With vdW-DF-cx, we obtain for KEuPSe4 [P21/m] a net magnetic moment of 0.99 μB per atom.